{"compound": "electron attachment to an isolated BCl₂(OH) molecule with dissociation into neutral BCl₂ and the OH⁻ anion", "method": "r2SCAN-D4//ωB97X-D3(BJ)", "remark": "not checked against measurements", "thermochemical onset at 0 K [eV]": 4.42}